{"compound": "amorphous ternary oxide containing indium and gallium in a mole ratio of 1 to 2", "system": "O atom (bonded to 1 In and 2 Ga; 2.61 Å from the defect) at an O vacancy holding two H (charge 0; as two H on metals; the missing O was bonded to 3 Ga; nearest metals Ga at 1.9 Å, Ga at 2.3 Å, Ga at 2.7 Å, Ga at 3.0 Å and Ga at 3.3 Å)", "method": "r2SCAN", "remark": "such values missed their lab check; a learned potential made the glass; includes a lasting rearrangement of the glass", "quadrupole coupling C_Q of ¹⁷O [MHz]": 5.15, "field-gradient asymmetry η": 0.71}
{"compound": "gaseous CdF", "system": "name: cadmium monofluoride", "method": "binary-encounter-Bethe (BEB) theory on G0W0 levels//ωB97X-D3(BJ)", "remark": "not checked against measurements", "electron energy at the peak of the ionization cross section [eV]": 98}
{"compound": "the gas-phase dissociative electron attachment e⁻ + InCl2(hfac) → InCl2 + hfac⁻", "system": "hfac: hexafluoroacetylacetonato", "method": "PBE0-D3(BJ)//ωB97X-D3(BJ)", "remark": "not checked against measurements", "thermochemical threshold energy at 0 K [eV]": -0.33}
{"compound": "clean Mo(110)", "system": "surface Mo atom (bonded to H and 10 Mo; level with the adsorbate-free surface's top heavy atom; one of 2 alike) beside the adsorbed product of the step Ti(NMe2)3* → Ti(NMe2)2* + NMe2* (earlier: Ti(NMe2)4 dissociates at its bond to NMe2), adsorbed at a surface density of 0.89 × 10¹⁴ per cm²", "method": "r2SCAN+rVV10", "remark": "the product may have lower forms", "bond length Mo-H [Å]": 2.12, "shortest bond length Mo-Mo [Å]": 2.61, "longest bond length Mo-Mo [Å]": 3.11}
{"compound": "rutile tin(IV) oxide", "space_group": "P42/mnm, No. 136", "system": "Ni_Sn center, charge -2, spin 1, about D2h symmetry, nucleus: Sn with 6 O at 1.99 to 2.09 Å, 3.67 Å from the atom with the most spin, mean of 4 alike", "method": "r2SCAN on HSE06 geometries", "remark": "the isotropic part lacks core polarization", "isotropic ¹¹⁹Sn hyperfine coupling a [MHz]": -28.4, "axial ¹¹⁹Sn hyperfine coupling b (A∥ = a + 2b) [MHz]": -1.50}
{"compound": "BiSbTe3", "space_group": "P2/m", "system": "interstitial Au, an ordered alloy", "method": "r2SCAN+rVV10", "Bader charge of the Au atom (defect charge +1) [e]": -0.29}
{"compound": "AlN(10-10), with one OH on each top Al and one H on each top N", "system": "surface O atom (bonded to H and Al, and to Ti of the adsorbate; donating an H bond to O; level with the adsorbate-free surface's top heavy atom; one of 2 alike) beside intact adsorbed TiCl4, coverage 1.08 per nm²", "method": "r2SCAN+rVV10", "remark": "the surface is metastable, as it has a lower form", "bond length O-H [Å]": 0.98, "bond length O-Al [Å]": 1.77, "bond length O-Ti (to the adsorbate) [Å]": 2.15, "hydrogen-bond length from H to its acceptor (donated to O) [Å]": 2.01}
{"compound": "4H-SiC (P63mc) with S on 1.56% of the C sites (7.6×10²⁰ cm⁻³)", "system": "periodic array of neutral dopants, site beside 4 Si (hexagonal), at the undoped r2SCAN lattice, site symmetry m, no spin-orbit coupling", "method": "LAK on r2SCAN geometries", "remark": "not checked against measurements; another form is close in energy, and other methods may prefer it; other states lie between the host-like edges", "theoretical change in the band gap on doping (between the host-like band edges) [eV]": -0.025}
{"compound": "6-atom Pt cluster on the bare TiC(100) surface", "system": "unreacted with the surface", "method": "r2SCAN+rVV10", "remark": "this method missed its lab check; a larger cell may hold a lower, longer shape", "energy of the heaped or upright form less the flat-lying form [eV]": -0.32}
{"compound": "a-InGaZnO (In:Ga:Zn = 1:1:4)", "system": "O atom (bonded to 1 Ga and 2 Zn at 1.83 to 1.96 Å) (the higher in coupling of 2 such), quenched sample no. 5, free of defects", "method": "r2SCAN with semicore states", "remark": "such values missed their lab check; a learned potential made the glass", "quadrupole coupling C_Q of ¹⁷O [MHz]": 5.17}
{"compound": "hydroxylated α-Al2O3(0001) (15.3 bridging OH/nm²)", "system": "band of the bend of OH bonded to two Al (mixed with the rock of CH3 bonded to Al; the 4th highest in wavenumber of 4 such; one mode per cell) at the reacting site after the step O-SiMe3* + AlMe3 → O-AlMe2* + SiMe4 (earlier: SiMe3(NMe2) binds at O-H and loses NMe2 as HNMe2), cell area 1.4 nm²", "method": "PBEsol", "remark": "such values missed their lab check in r2SCAN+rVV10; the product may have lower forms; less sure, as it couples to atoms that were held", "harmonic wavenumber [cm-1]": 648}
{"compound": "a-InGaZnO (In:Ga:Zn = 1:2:1)", "system": "O atom (bonded to 1 Ga and 2 Zn; 3.16 Å from the defect) at an O vacancy (charge +2; the missing O was bonded to 1 In and 2 Ga; nearest metals Ga at 2.0 Å, In at 2.4 Å, Ga at 3.0 Å, Ga at 3.1 Å and Ga at 3.2 Å)", "method": "LAK on r2SCAN geometries", "remark": "such values missed their lab check; a learned potential made the glass", "quadrupole coupling C_Q of ¹⁷O [MHz]": 3.87}
{"compound": "α-cristobalite SiO2(101) slab bearing 4.9 single silanols (≡Si-OH) per square nanometer of surface", "system": "band of the Si-O stretch of OH bonded to Si (mixed with the motion of the slab's own bonds; 5 modes per cell) at the reacting site after the step O-SiMe3* + Al2Me6 → O-Al2Me5* + SiMe4 (earlier: SiMe3(NMe2) binds at O-H and loses NMe2 as HNMe2), cell area 1.6 nm²", "method": "rev-vdW-DF2", "remark": "such values missed their lab check in r2SCAN+rVV10; the product may have lower forms", "harmonic wavenumber (intensity-weighted mean) [cm-1]": 941}
{"compound": "wurtzite gallium mononitride", "space_group": "P63mc, No. 186", "system": "Ca_Ga–Be_Ga center, charge -1, spin 1/2, about C1 symmetry, nucleus: Ga with 4 N at 1.92 to 1.96 Å, 1.96 Å from the atom with the most spin", "method": "PBEsol on HSE06 geometries", "net spin on the atom (in its Voronoi cell) [electrons]": -0.003}
{"compound": "beta-trisilicon tetranitride", "system": "Ir_Si center, charge 0, spin 1/2, about Cs symmetry, nucleus: N with 3 Si at 1.72 Å, 4.41 Å from the atom with the most spin", "method": "HSE06", "net p spin on the atom (in its PAW sphere) [electrons]": 0.010}
{"compound": "amorphous-phase Co35Al65", "system": "melt-quenched, ferromagnetic initial moments, static lattice, two-current model", "method": "r2SCAN + Kubo-Greenwood on PBEsol geometries", "remark": "the same calculation in PBEsol missed its lab check on glasses; spin mixing could raise it; this functional tends to overestimate metals' moments; a learned potential made the glass", "residual resistivity [μΩ cm]": 233}